Computed values

Formula; Space group; Method; Remark; Result
CaAuAl4; #63; r²SCAN; -; "main component V_zz of the EFG tensor at Ca 2.23 ×10²¹ V/m²; η_Q(Ca) 0.20; modulus of the calcium nuclear quadrupole coupling e²Qq/h 2.20 MHz; Ca NQR frequency ν_NQR (highest line) 0.470 MHz"
SrPt2GeSb; P21/m; r²SCAN; elastically unstable; stiffness coefficient c46 -14.7 GPa
Pd3Pt2Ag3; #71; r²SCAN; -; total DOS at the Fermi energy calculated with SOC 0.71 per eV per atom
Fr2NiCl4; I4/mmm; r2SCAN+U+rVV10; -; abs(m_spin) on Ni (SOC) 1.67 μ_B